tetragonal TiPd₅Al in P4/mmm
functional: r2SCAN meta-GGA
permittivity at 633 nm (ε1): 17
permittivity at 633 nm (ε2): 41

tetragonal Co₄Rh₃ in I4/mmm
functional: r2SCAN meta-GGA
permittivity at 633 nm (ε1): -15
permittivity at 633 nm (ε2): 26